Simulation summary

formula; symmetry; system; functional; remark; result
substitutional Cl at the O site in a-InGaZnO with In:Ga:Zn = 1:2:1; -; -; DFT-HSE06; "a learned potential made the glass; not checked against measurements; some of its traps are shallow in r2SCAN, and may ionise in a larger cell"; standard deviation over sites of the transition level (+1/-1) 0.35 eV
carbon-depositing step CCHCHCHCC* → CCHCHCHC* + C* on the (111) face of rhodium; -; -; harmonic transition-state theory on r2SCAN+rVV10//rev-vdW-DF2; "the same calculation in rev-vdW-DF2 missed its lab check on barriers; the slab's lower magnetic state isn't used"; "log10 of the forward rate constant in s⁻¹ (200 °C) 4.9; log10 of the forward rate constant in s⁻¹ (300 °C) 6.3; log10 of the forward rate constant in s⁻¹ (400 °C) 7.3; log10 of the backward rate constant in s⁻¹ (300 °C, per site at unit coverages) 0.2"
monoclinic P21/c ZrO2 with 12.5% cation-site Ga doping and 3.12% of O sites vacant for charge compensation; -; epitaxially strained to the (111) plane of the polar phase at +2% biaxial strain, in its own lowest-energy orientation, single Zr28Ga4O62 SQS; r2SCAN+rVV10; not checked against measurements; "shortest edge of the pseudocubic cell 4.949 Å; middle edge of the pseudocubic cell 5.154 Å; longest edge of the pseudocubic cell 5.311 Å"
gas-phase reaction VO(OiPr)3 + NH3 → VO(NH2)(OiPr)2 + iPrOH; -; -; transition-state theory on ωB97M(2)//PBE0-D3(BJ); "not checked against measurements; the barrier from the reactants' complex may be much higher"; "log10 of the rate per molecule in s⁻¹ under 100 Pa of the co-reactant (200 °C) -5.9; log10 of the rate per molecule in s⁻¹ under 100 Pa of the co-reactant (300 °C) -4.4; log10 of the rate per molecule in s⁻¹ under 100 Pa of the co-reactant (400 °C) -3.3"
diamond cubic silicon; Fd-3m, cubic; Ta interstitial, lowest-energy structure taken separately for each charge; DD-r2SCAN; -; "lowest principal value of the elastic dipole (positive if it expands the crystal) (charge 0) 3.5 eV; middle principal value of the elastic dipole (positive if it expands the crystal) (charge 0) 3.5 eV; highest principal value of the elastic dipole (positive if it expands the crystal) (charge 0) 5.0 eV"
monoclinic ZrO2(-111) hydroxylated to 4.5 bridged OH groups/nm²; -; reacted acetylacetone (enol) (split into C5H7O2 (on Zr) and H (on O)), adsorbate coverage of 0.75 per nm²; r2SCAN on r2SCAN+rVV10 geometries; other products may be lower; shift of the vacuum level by the adsorbate (relative to the adsorbate-free surface) -0.55 eV
sinoite (disilicon dinitride oxide); -; Ti atom occupying a Si lattice site; G0W0@r2SCAN + r2SCAN relaxation energies; "less sure for a partly filled d or f shell; the host's gap may be too narrow; not converged with the cell's size; not checked against measurements"; transition level above valence band (0/-1) 4.99 eV
gas-phase dissociative electron attachment e⁻ + SnH2(py) → SnH(py)⁻ + H; -; py: pyridine; CCSD(T)//ωB97X-D3(BJ); "not checked against measurements; a ground state's spin is unsure"; thermochemical threshold energy at 0 K 2.02 eV
clean W(110) surface; -; "C atom (in C2H5; bonded to 2 H and C, and to 3 W of the surface) of reacted EtI (split into C2H5 (on W) and I (on W)), adsorbate coverage of 0.88 per nm²"; r2SCAN on r2SCAN+rVV10 geometries; other products may be lower; "Bader charge of C (ground state) -0.52 e; Bader charge of C (with the core hole, counting its charge) -1.23 e; adsorbate's gain of Bader electrons with the core hole (which overstates the charge transfer) 0.70"
isolated slab with 16 metal-atom layers built from bulk ferroelectric Pca21 Hf0.5Zr0.5O2 in the (101) orientation; -; Ps along c, interleaved Hf and Zr atomic layers, nothing adsorbed; one-shot HSE06 on r2SCAN+rVV10 orbitals and geometries; "not checked against measurements; unsure, as the film's gap is nearly or fully closed in r2SCAN+rVV10; includes the effect of the field from its faces' net charge; it may have no barrier to the lower form; only metastable"; "excess energy per surface area (mean of both faces, relative to the crystal) 2.001 J/m²; energy relative to the bulk monoclinic (P21/c) phase 353.4 meV per cation"
phosphosilicate glass with one P to eight Si (modelled as Si32P4O74); -; one triplet O2 molecule, at one cell's bottleneck, in a ring of 6 Si, 1 P and 7 O atoms, centred 1.99 Å from the nearest atom of the undisturbed glass, closest contact O to O 2.48 Å, at the transition state; r2SCAN+rVV10; "the glass is a bond-switching model; the search can miss sites where the gas takes an electron or reacts"; "Bader charge of the molecule -0.02 e; share of the free molecule's spin that stays on it 0.98; bond length in the molecule 1.225 Å; largest displacement of an atom of the glass 0.59 Å; strain energy of the glass 0.49 eV"
3C-silicon carbide; F-43m, cubic; B atom occupying a C lattice site, charge state -1; DFT-HSE06; -; "distance from B to Si (the 4 nearest Si) 1.90 Å; stretching force constant between B and Si (the 4 nearest Si) 13.9 eV/Å²"
the gas-phase dissociation SiF3O⁺ → SiOF2 + F⁺; -; -; ωB97M-V//ωB97X-D3(BJ); not checked against measurements; dissociation energy at 0 K 9.00 eV
atomic N adsorbed on bare TiN(111), ending in Ti; -; coverage 1.08 per nm²; vdW-DF2; the same calculation in r2SCAN+rVV10 missed its lab check; "adsorption energy (negative if bound) -7.88 eV; adsorption energy (against half a free N2 molecule) -2.76 eV"
orthorhombic TiSi2 (titanium disilicide); Cmcm, orthorhombic; Si monovacancy; RPBE; the same calculation in r2SCAN missed its lab check on diffusion in compounds; "migration barrier (along a) 0.80 eV; activation energy of diffusion, formation plus migration (along a, stoichiometric crystal at 300 °C) 1.60 eV; migration barrier counted from the lowest metastable state on its path (along a) 0.52 eV; migration barrier (along b) 1.61 eV; activation energy of diffusion, formation plus migration (along b, stoichiometric crystal at 300 °C) 2.42 eV; migration barrier (along c) 0.26 eV"
carbon-depositing step CC(O)O* → CO2* + C* on the (321) face of molybdenum; -; -; harmonic transition-state theory on r2SCAN+rVV10//rev-vdW-DF2; "the same calculation in rev-vdW-DF2 missed its lab check on barriers; the saddle has no imaginary mode on a rigid slab; the barrier may be too low, as DFT didn't follow the whole path"; "log10 of the forward rate constant in s⁻¹ (200 °C) 2.5; log10 of the forward rate constant in s⁻¹ (300 °C) 4.3; log10 of the forward rate constant in s⁻¹ (400 °C) 5.6; log10 of the backward rate constant in s⁻¹ (300 °C, per site at unit coverages) 3.8"